Computed values

ZrSnSi6C4Ge4 (Amm2) by OFR2 => calculated band gap Eg 0.0 eV
NdAlSi2 (P-3m1), +1.6% biaxial strain in the (0001) plane by HISS => net magnetization 0.8 μB/atom
PbTaNbO6 (P-1), P-1 ordered phase, 33% dissimilar pairs by sX-LDA => calculated band gap Eg 3.8 eV
Cu4ZnCdSi2S4Se4 (P1), under uniaxial strain of +0.5% in the [010] direction by r2SCAN => harmonic average of the effective mass of holes over crystal directions 0.481 m₀, total energy per atom referenced to zero strain 0.105 meV atom⁻¹, uniaxial normal stress (compression negative) 0.427 GPa
Zn6SSe2Te3 (Amm2) by MS1 (remark: doubtful: it includes the strain energy of another functional's geometry) => energy difference ΔE with respect to the Pmm2 ordered configuration 1.128 meV atom⁻¹
La3AgN3 (P4/mmm) by HSE06 (remark: without LO-TO splitting) => ω_max(Γ) 538 cm⁻¹
GdNiO2 (P4/mmm), at 12 GPa by HSEsol => calculated band gap Eg 0.0 eV
VAu6Cu (P4/mmm) by MACE-MPA-0 (machine-learned potential) => GH 28.13 GPa, VRH Young's modulus 78.66 GPa, isotropic Poisson ratio (VRH) 0.398, polycrystalline longitudinal sound velocity 3.245 km/s, aggregate shear-wave velocity VS 1.337 km/s, θD^el 174.8 K